* B3 Ba2 Li1 N6 Sr2 [Fmmm, orthorhombic]: DFT-LDA (remark: doubtful: it includes the strain energy of another functional's geometry) mixing energy relative to LiSr₄B₃N₆ and LiBa₄B₃N₆ in the Im3̄m structure -3.364 meV/atom